Calculated properties

* an extra N atom in amorphous W64B20N16, mean over cells: r²SCAN on a learned potential's geometries (remark: exchange with the host's own atoms wasn't searched, and may be easier; a learned potential made the glass) average hop length on the easiest percolating route 1.3 Å